formula	case	method	remark	result
N vacancy near the interface of Si3N4 on the polar faces of Al0.25Ga0.75N	3.3 Å into the Al0.25Ga0.75N from interface 2, the N face, (000-1), of Al0.25Ga0.75N against Si3N4, at a site bonded to 1 Al + 3 Ga	HSE	one site in one model; this method missed its lab check	isotropic Al-27 hyperfine coupling of the atom with the most spin (charge state 0) 189.1 MHz
O vacancy with 2 added H atoms near the amorphous Al2O3/amorphous SiO2 interface	1.2 Å into the amorphous Al2O3 from interface 1	HSE	one site in one model; the passivant doesn't stay bonded at the defect; this method missed its lab check	isotropic Al-27 hyperfine coupling of the atom with the most spin (charge state +3) 534.8 MHz